Compound  Symmetry  System  Method  Remark  Result  observed
Ga2AlN2P  Imm2, No. 44  -  DFT-HSE06  -  calculated minimum direct energy gap 1.080 eV  -
SnH2F2  C2/c  -  r2SCAN+D3(BJ)  -  calculated minimum direct energy gap 5.829 eV  -
C3H12AlN  R3m, No. 160  biaxially strained by +3.6% in the (11-20) plane  HSE06+D3  -  calculated minimum direct energy gap 6.719 eV; hole effective mass m_h* harmonically averaged over directions 3.378 m_0; elastic strain energy 0.246 meV atom⁻¹; average of the two in-plane principal stresses (tension taken as positive) 0.281 GPa  -
GaAl4N5  I-4  +3% uniaxial strain along [110], other dimensions held  GW (G₀W₀@r2SCAN)  -  calculated minimum direct energy gap 5.057 eV  -
C20H10N4S2  P-1, No. 2  -  HSE06+D3(BJ)  -  calculated minimum direct energy gap 1.373 eV; hole effective mass m_h* harmonically averaged over directions 4.969 m_0  -
Mg2Ge5ZnO8  P4mm, No. 99  at a pressure of 1 GPa  r2SCAN+rVV10  -  calculated minimum direct energy gap 1.333 eV  -
La7YO12  Pm, No. 6  -  PBE0-1/3  -  calculated minimum direct energy gap 5.522 eV; median of the optical transition energies 11.35 eV  -
ordered Ga0.75Al0.25As0.75Sb0.25  R3m, No. 160  biaxially strained by -2.4% in the (0001) plane  SCAN  doubtful: the gap is so narrow that the bands may be crossed or inverted  calculated minimum direct energy gap 0.050 eV  -
Ag3PSe4  Pmn21  +3% biaxial strain in the (001) plane  HSE12  -  calculated minimum direct energy gap 1.833 eV  -
Mg3Zn2CdS3Se3  Cm  -  mBJ  -  calculated minimum direct energy gap 3.111 eV  -
PbGeP2  I-42d  -  HSEsol  -  calculated minimum direct energy gap 0.425 eV  -
C8H8BrNO2  P21, No. 4  -  HSE06+D3(BJ)  -  calculated minimum direct energy gap 3.606 eV  -
In4Hf2GeO12  P1, No. 1  -  DFT-PBEsol  -  calculated minimum direct energy gap 2.288 eV  -
Cd5Zn2Se2Te5  R3m, No. 160  under uniaxial strain of +1.6% in the [0001] direction  DFT-PBEsol  doubtful: the gap is so narrow that the bands may be crossed or inverted  calculated minimum direct energy gap 0.106 eV  -
C6H3I2NSe3  P-1, No. 2  -  DFT-r2SCAN  -  calculated minimum direct energy gap 0.515 eV  -
Lu3SbO3  C2/m, No. 12  at the lattice parameters of Gd3SbO3  HISS  -  calculated minimum direct energy gap 1.220 eV  -
C10H20N6NiO8S2  P-1, No. 2  at a pressure of 2 GPa  DFT (LDA)  -  calculated minimum direct energy gap 1.342 eV  -
spinel ZnGa2O4  Fd-3m, No. 227  under uniaxial strain of -0.8% in the [001] direction  DFT-HSE06  -  calculated minimum direct energy gap 4.561 eV; elastic strain energy 0.346 meV atom⁻¹; longitudinal stress in uniaxial tension (+) or compression (−) -1.234 GPa  -
lime (CaO)  -  -  DD-r2SCANH  -  calculated minimum direct energy gap 6.943 eV  smallest direct gap = 6.88 eV (NaCl type, single crystal, 2 K, direct gap at X point)
Ga5Al2Sb7  I-4m2  +2.4% uniaxial strain along [001]  DFT-r2SCAN  -  calculated minimum direct energy gap 0.618 eV  -
ordered Ba0.5Ca0.5TiO3  Cm, No. 8  -  HSEsol  -  calculated minimum direct energy gap 3.785 eV  -
ordered PbMg0.5Zn0.5S2  Pmm2, No. 25  -  DFT-HSE06  -  calculated minimum direct energy gap 1.917 eV  -
CaGaF5  Immm  -  HLE17  -  calculated minimum direct energy gap 7.351 eV  -
SrPb2SnTe3S  Pm, No. 6  under uniaxial strain of -1% in the [100] direction  DFT-HSE06  -  calculated minimum direct energy gap 1.286 eV; hole effective mass m_h* harmonically averaged over directions 0.149 m_0; elastic strain energy 0.367 meV atom⁻¹; longitudinal stress in uniaxial tension (+) or compression (−) -0.343 GPa  -
ordered SnS0.2Se0.6Te0.2  I4mm, No. 107  -  LAK  -  calculated minimum direct energy gap 0.280 eV  -
C2H7NS  Cc  at 1.5 GPa  HSEsol  -  calculated minimum direct energy gap 4.960 eV  -
ordered Zn0.6Cd0.2Hg0.2Se0.2Te0.8  Pm, No. 6  under uniaxial strain of +1.5% in the [010] direction  DFT-HSE06  -  calculated minimum direct energy gap 0.767 eV  -
Cu2ZnSnS4  P-42c  -  DFT-HSE06  -  calculated minimum direct energy gap 1.340 eV  -
Ca3Ga3Si2SbO14  P321, No. 150  -  DFT-HSE06  -  calculated minimum direct energy gap 5.626 eV  -
K2CdH4  I4/mmm, No. 139  -  DFT-PBEsol  -  calculated minimum direct energy gap 2.656 eV  -
CuScTe2  I-42d, No. 122  -  DFT-PBEsol  -  calculated minimum direct energy gap 1.105 eV  -
Pb2Zn3S5  R3m, No. 160  -  DFT-PBEsol  -  calculated minimum direct energy gap 0.982 eV  -